PBEsol run on Ru2Co3Si10 (R-3m) finished: volume = 13 Å³/atom
vdW-DF-cx run on B2 TaMo, +0.5% biaxial strain in the (111) plane finished: density of states within about 0.2 eV of the Fermi level = 0.584 states/eV per atom, mean Fermi velocity = 8.079 10⁵ m/s, energy relative to the unstrained cell = 0.931 meV/atom, mean in-plane stress, positive in tension = 1.565 GPa
r²SCAN run on Li5PS4Cl2 (Amm2), +1% biaxial strain in the (001) plane finished: longest distance from S to its first shell of neighbours = 2.053 Å, strain normal to the (001) plane = -0.712 %
MACE-MPA-0 (machine-learned potential) run on magnesium copper zinc oxide Mg2CuZnO4 (P4mm) finished: elastic constant C44 = 85.80 GPa, Poisson's ratio (Hill average) = 0.324, longitudinal speed of sound in a polycrystal = 6.933 km/s, transverse speed of sound in a polycrystal = 3.537 km/s, elastic Debye temperature = 550.9 K
r2SCAN+D3(BJ) run on MoSiC2 (P6_3mc) finished: computed band gap = 0.0 eV
PBE run on ordered Zr0.25Hf0.75Si0.5Ge0.5 (Pmm2), at 12 GPa finished: volume = 17 Å³/atom
CHGNet 0.3.0 (machine-learned potential) run on MnFe2Pd4Pt5 (Pmm2), +1% uniaxial strain along [010] finished: volume = 15 Å³/atom
PBE run on Si2GeP4 (P2_1/m) finished: formation energy = 0.1 eV/atom